Computed values

Formula & Space group & Theory & Total magnetic moment per atom [μB per atom] \\
\hline
Li$_{4}$CuCl$_{5}$ & C2/c & r2SCAN+rVV10 & 0.00 \\